Formula	Space group	Case	Theory	Distance between arsenic and its closest atom in the bulk, charge 0 [Å]	q_Löwdin(As), bulk, defect charge 0 [e]	ΔV_rel (bulk, q = 0) [Å^3]
InP (indium phosphide)	F-43m	arsenic on the phosphorus sublattice at the In-core 30° Shockley partial dislocation, Burgers vector 1/6⟨112⟩, line along ⟨110⟩, glide plane (111), core structure: glide set, with its core atoms paired along the line, one defect per 16.7 Å of line	r2SCAN meta-GGA	2.62	-0.26	5.1